Within r²SCAN+rVV10, a 2Ga+1Al-backed N dangling-bond trap near Si3N4 on polar-face Al0.25Ga0.75N (1.0 Å into the Al0.25Ga0.75N from interface 2, the N face, (000-1), of Al0.25Ga0.75N against Si3N4, total charge 0, reaction: N-H + H′2 → N-H′ + HH′) (remark: one path at one site in one model; an end point may not be fully relaxed; not checked against measurements) is found to have an initial state (IS) energy with the noninteracting neutral passivated defect and H2 gas molecule as the reference of 0.72 eV.
a •N=Si2 center near the interface of Si4O5N2 on Si(001) (4.6 Å into the amorphous Si4O5N2 from interface 2, total charge 0, reaction: N-H + H′2 → N-H′ + HH′) was studied in DFT (r2SCAN) (remark: one path at one site in one model; the reactants have a lower arrangement; not checked against measurements), where its initial state (IS) energy with the noninteracting neutral passivated defect and H2 gas molecule as the reference equals 0.06 eV.
an N dangling bond (backed by two Si) near the interface of Si3N4 on the polar faces of GaN (4.8 Å into the amorphous Si3N4 from interface 2, the N face, (000-1), of GaN against Si3N4, total charge 0, reaction: N-H + H′2 → N-H′ + HH′) was studied in DFT (r2SCAN) (remark: one path at one site in one model; not checked against measurements), where its initial state (IS) energy with the noninteracting neutral passivated defect and H2 gas molecule as the reference equals 0.60 eV and its product-state energy referenced to the isolated neutral passivated defect and gaseous H2 equals 0.60 eV.
a threefold-coordinated Si atom bonded to two Ge and one O close to the interface between a HfO2/SiO2 bilayer and Si0.75Ge0.25(001) epitaxially strained to Si (0.4 Å into the Si0.75Ge0.25 from interface 4, the lower (001) face of Si0.75Ge0.25 against SiO2, total charge 0, reaction: Si-H + H′2 → Si-H′ + HH′) was studied in DFT (r2SCAN) (remark: one path at one site in one model; the reactants have a lower arrangement; the same calculation in HSE06 missed its lab check), where its initial state (IS) energy with the noninteracting neutral passivated defect and H2 gas molecule as the reference equals 0.51 eV.
A Si dangling bond (backed by three Si, a centre of the Pb family) near the interface of Si2N2O on Si(001) (0.8 Å into the Si from interface 1, total charge 0, reaction: Si-H + H′2 → Si-H′ + HH′) was studied in r²SCAN+rVV10 (remark: one path at one site in one model; the same calculation in HSE06 missed its lab check), where its initial state (IS) energy with the noninteracting neutral passivated defect and H2 gas molecule as the reference equals 0.46 eV, its ΔE_TS relative to a lone neutral passivated DB and H2 gas equals 2.83 eV and its product-state energy referenced to the isolated neutral passivated defect and gaseous H2 equals 0.36 eV.
a near-interface N dangling bond back-bonded to three Ga for SiO2 on polar GaN faces (1.0 Å into the GaN from interface 2, the N face, (000-1), of GaN against SiO2, total charge 0, reaction: among the atoms of N-H + H′2, a step that breaks H-H and forms N-H and Si-H) was studied in r²SCAN+rVV10 (remark: one path at one site in one model; not checked against measurements), where its initial state (IS) energy with the noninteracting neutral passivated defect and H2 gas molecule as the reference equals 1.26 eV and its product-state energy referenced to the isolated neutral passivated defect and gaseous H2 equals 1.43 eV.
Within HISS, an As dangling bond (backed by one As, one Ga and one In) near the interface of Al2O3 on As-terminated In0.5Ga0.5As(001) (1.3 Å into the In0.5Ga0.5As from interface 1, the upper As-terminated (001) face of In0.5Ga0.5As against Al2O3, total charge 0, reaction: As-H + H′2 → As-H′ + HH′) (remark: one path at one site in one model; not checked against measurements) is found to have an initial state (IS) energy with the noninteracting neutral passivated defect and H2 gas molecule as the reference of 0.12 eV, a ΔE_TS relative to a lone neutral passivated DB and H2 gas of 2.65 eV and a product-state energy referenced to the isolated neutral passivated defect and gaseous H2 of 0.68 eV.